Computed values

## GeBiTe3 (P-31m), atomically thin sheet, 2L
LDA results
hole mass (harmonic mean over directions): 0.509 m_e

## Al7N2As5 (Cm), Cd at the Al position (site 4 of 4), on 1 of 14 sublattice sites
r2SCAN results
substitution energy: 1.76 eV

## ScSe2 (C2/m), (001) surface plane, 20.9 Å thick film
BLYP results
ionization energy: 4.81 eV

## SrCaMgAsSb (Cmc21), (110) surface plane, 8.7 Å thick film
PBEsol results
ionization energy: 3.14 eV